LaSi on SiGe(001) by r2SCAN with HSE06 band edges → Schottky barrier to the conduction band 0.436 eV, Schottky barrier to the valence band 0.598 eV
Au (100) (Fm-3m)/LaOCl (001) (P4/nmm) by r2SCAN+rVV10 with HSE06 band edges (remark: this method failed a lab check: a barrier's change between two metals on one substrate) → Schottky barrier to the conduction band 2.14 eV, Schottky barrier to the valence band 3.46 eV
Fm-3m Au(100) on F-43m GaAs(100), fit 3 by r2SCAN+rVV10 with HSE06 band edges (remark: this method failed a lab check: a barrier's change between two metals on one substrate) → Schottky barrier to the conduction band 1.14 eV, Schottky barrier to the valence band 0.169 eV; vs measured: Au on GaAs: Schottky barrier for electrons = 0.9 eV (single crystal, (110) face, n-type, clean surface, internal photoemission), Schottky barrier for holes = 0.48 eV (single crystal, (110) face, 300 K, p-type, atomically clean surface, C-V)
ZrGe2 (021) (Cmcm)/Ag2BaS2 (0001) (P-3m1) by r2SCAN+rVV10 with HSE06 band edges (remark: this method failed a lab check: a barrier's change between two metals on one substrate) → Schottky barrier to the conduction band 0.948 eV, Schottky barrier to the valence band 1.04 eV
TiN (100) (Fm-3m)/BaSnO3 (100) (Pm-3m) by r2SCAN+rVV10 with HSE06 band edges (remark: this method failed a lab check: a barrier's change between two metals on one substrate) → Schottky barrier to the conduction band -1.22 eV, Schottky barrier to the valence band 3.80 eV
TiN (100) (Fm-3m)/KZnF3 (100) (Pm-3m) by r2SCAN+rVV10 with HSE06 band edges (remark: this method failed a lab check: a barrier's change between two metals on one substrate) → Schottky barrier to the conduction band 0.564 eV, Schottky barrier to the valence band 5.81 eV
Nb5Se4 (110) (I4/m)/AgInS2 (110) (I-42d) by r2SCAN+rVV10 with HSE06 band edges (remark: this method failed a lab check: a barrier's change between two metals on one substrate) → Schottky barrier to the conduction band 0.283 eV, Schottky barrier to the valence band 1.17 eV
Na in contact with InAlP2 (001) by r2SCAN with HSE06 band edges (remark: this method failed a lab check: a barrier's change between two contacts on one III–V crystal; this method failed a lab check: a barrier's change between two nitrides or other such compounds on Si or Ge) → Schottky barrier to the conduction band 0.941 eV, Schottky barrier to the valence band 1.29 eV
WC (10-10) (P-6m2)/TiO2 (100) (P42/mnm) by r2SCAN+rVV10 with HSE06 band edges (remark: this method failed a lab check: a barrier's change between two metals on one substrate) → Schottky barrier to the conduction band 1.04 eV, Schottky barrier to the valence band 2.34 eV
NiGe (001) (Pnma)/AlN (11-20) (P63mc) by r2SCAN+rVV10 with HSE06 band edges (remark: this method failed a lab check: a barrier's change between two metals on one substrate) → Schottky barrier to the conduction band 2.85 eV, Schottky barrier to the valence band 2.79 eV
monolayer MoTe2/Bi (01-12) by r2SCAN+rVV10 with HSE06 band edges (remark: this method failed a lab check: a barrier's change between two contacts, against spectra) → Schottky barrier to the conduction band 0.489 eV, Schottky barrier to the valence band 0.887 eV
Zr3Te (110) (I-4)/Rb2O (110) (Fm-3m) by r2SCAN+rVV10 with HSE06 band edges (remark: this method failed a lab check: a barrier's change between two metals on one substrate) → Schottky barrier to the conduction band 0.238 eV, Schottky barrier to the valence band 2.51 eV
Au (100) (Fm-3m)/La2O2S (0001) (P-3m1) by r2SCAN+rVV10 with HSE06 band edges (remark: this method failed a lab check: a barrier's change between two metals on one substrate) → Schottky barrier to the conduction band 2.28 eV, Schottky barrier to the valence band 1.81 eV
RuO2 in contact with Si (111) by r2SCAN with HSE06 band edges (remark: this method failed a lab check: a barrier's change between two nitrides or other such compounds on Si or Ge) → Schottky barrier to the conduction band 0.321 eV, Schottky barrier to the valence band 0.798 eV
IrO2 (100) (P42/mnm)/ScF3 (110) (Pm-3m) by r2SCAN+rVV10 with HSE06 band edges (remark: this method failed a lab check: a barrier's change between two metals on one substrate) → Schottky barrier to the conduction band 3.56 eV, Schottky barrier to the valence band 5.23 eV
Nb2B3 (010) (Cmcm)/Ta2O5 (111) (C2/c) by r2SCAN+rVV10 with HSE06 band edges (remark: this method failed a lab check: a barrier's change between two metals on one substrate) → Schottky barrier to the conduction band 0.935 eV, Schottky barrier to the valence band 3.75 eV